Computed values

PET-MAD-S 1.6 (machine-learned potential) run on BaHN (space group Pnma, no. 62) finished: bulk elastic modulus = 29 GPa
PET-OMat-S+D3(BJ) (machine-learned potential) run on SrGaAs (space group P3m1, no. 156) finished: elastic constant C44 = 39.78 GPa, Poisson's ratio (Voigt–Reuss–Hill average) = 0.250, longitudinal acoustic velocity (polycrystalline average) = 3.901 km s⁻¹, v_t (polycrystal) = 2.252 km s⁻¹, elastic-constant Debye temperature T_D = 253.4 K
HSEsol run on V4TeSe (space group Imma) finished: electronic density of states near the Fermi level (within about 0.4 eV) = 0.573 states/eV per atom
r2SCAN meta-GGA run on AgCuAl2Te4 (space group I-42m, no. 121) finished: elastic-constant Debye temperature T_D = 218.9 K
PET-OMat-S (machine-learned potential) run on Sr6Bi3IBr2 (space group C2/m, no. 12) finished: V/N = 40.1 Å3/atom
r²SCAN+rVV10 run on Co2Si (dicobalt silicide) (space group Fm-3m, no. 225) finished: electronic density of states near the Fermi level (within about 0.2 eV) = 1.245 states/eV per atom, mean Fermi velocity ⟨v_F⟩ = 3.181 10⁵ m/s, spin polarisation in the vicinity of the Fermi level = -56.13 %, maximum spin magnetic moment on a single atom = 0.437 Bohr magnetons
GGA-PBEsol run on Cd4Zn2Se2TeS3 (space group P1, no. 1) finished: longitudinal acoustic velocity (polycrystalline average) = 3.986 km s⁻¹, v_t (polycrystal) = 1.918 km s⁻¹, elastic-constant Debye temperature T_D = 219.0 K
r2SCAN meta-GGA run on diamond (carbon), applied [110]–[001] shear of +4.5% (remark: without LO-TO splitting) finished: top zone-centre optical mode = 1384 cm-1; vs measured: unstrained C (diamond, Fd-3m): highest zone-centre phonon = 1332 cm⁻¹ (single crystal, Raman)
GGA-PBEsol run on SnGeSiO6 (space group P312, no. 149), biaxial ε_∥ = -1.5%, (0001) plane finished: static k value = 12.0
HSE06 hybrid DFT run on IrCu2Ga (space group P4/mmm, no. 123) finished: V/N = 13.0 Å3/atom
SevenNet-0 (machine-learned potential) run on RuPtO4 (space group Cmmm, no. 65), at a pressure of 4 GPa finished: V/N = 10.9 Å3/atom
HSE06 hybrid DFT run on RbBa2TaO5 (space group Immm, no. 71), biaxial ε_∥ = -1.6%, (010) plane finished: calculated E_gap = 4.89 eV
r²SCAN+rVV10 run on LuSc3O6 (space group R3, no. 146) finished: CBM effective mass = 2.03 m₀
r2SCAN meta-GGA run on Mg2AgZn2Hg (space group C2/m, no. 12), biaxial ε_∥ = +0.75%, (001) plane finished: V/N = 18.4 Å3/atom
DFT-LDA run on Cs2TlInI4 (space group P2/m, no. 10) finished: E_f = -1.26 eV per atom
GGA-PBEsol run on MnGa2O4 (space group I-4) finished: elastic constant C44 = 45.52 GPa, frequency of the highest optical mode at Γ in the computed cell = 692.6 cm-1, Poisson's ratio (Voigt–Reuss–Hill average) = 0.360, longitudinal acoustic velocity (polycrystalline average) = 5.255 km s⁻¹, v_t (polycrystal) = 2.457 km s⁻¹, elastic-constant Debye temperature T_D = 346.9 K
GGA-PBEsol run on Ag2GeTe2O (space group Cmc21, no. 36) finished: G_VRH = 15.16 GPa, Hill-averaged Young's modulus = 39.53 GPa, Poisson's ratio (Voigt–Reuss–Hill average) = 0.304, longitudinal acoustic velocity (polycrystalline average) = 2.958 km s⁻¹, v_t (polycrystal) = 1.571 km s⁻¹, elastic-constant Debye temperature T_D = 178.2 K
GGA-PBEsol run on ordered Mg0.25Cd0.75S (space group P-43m, no. 215) finished: G_VRH = 17.38 GPa, Hill-averaged Young's modulus = 47.57 GPa, elastic constant C11 = 73.14 GPa, elastic constant C12 = 53.94 GPa, elastic constant C44 = 25.85 GPa
GGA-PBEsol run on InAl4PAs4 (space group R3m), -1.5% uniaxial strain along [0001] finished: calculated E_gap = 0.80 eV
r²SCAN+SOC run on InGaTe (space group P3m1, no. 156), +2% uniaxial strain parallel to [0001] finished: electronic density of states near the Fermi level (within about 0.2 eV) = 0.313 states/eV per atom, mean Fermi velocity ⟨v_F⟩ = 8.564 10⁵ m/s, energy relative to the unstrained structure = 1.135 meV atom⁻¹, σ (uniaxial, tension positive) = 0.591 GPa
PET-OMat-S (machine-learned potential) run on Ga2AlB2P5 (space group R3m, no. 160) finished: elastic constant C44 = 53.90 GPa, Poisson's ratio (Voigt–Reuss–Hill average) = 0.244, empirically estimated Vickers hardness = 9.284 GPa, longitudinal acoustic velocity (polycrystalline average) = 7.360 km s⁻¹, v_t (polycrystal) = 4.285 km s⁻¹, elastic-constant Debye temperature T_D = 550.4 K
GGA-PBEsol run on Mo (space group Im-3m), -1.5% uniaxial strain along [001] finished: phonon-limited basal-plane resistivity at 300 K = 5.209 μΩ-cm, 300 K lattice-scattering resistivity along c = 5.127 μΩ-cm, λ_e-ph = 0.427, electron MFP at 300 K = 12.82 nm; vs measured: Mo (bcc, Im-3m): electron–phonon coupling constant = 0.41 (by McMillan's formula, Coulomb pseudopotential taken as 0.13); unstrained Mo (Im-3m): resistivity = 5.2 μΩ cm (bulk); unstrained Mo (bcc, Im-3m): resistivity = 5.4 μΩ cm (293 K)
PET-OMAD-S (machine-learned potential) run on A-lanthanum sesquioxide, +1.5% uniaxial strain parallel to [11-20] (remark: doubtful: it relaxed to a cell whose proportions differ from the given one's by over 8%) finished: energy relative to the unstrained structure = 2.864 meV atom⁻¹, σ (uniaxial, tension positive) = 3.238 GPa
HSE03 run on VNbSiGe (space group Pmm2, no. 25) finished: V/N = 15.0 Å3/atom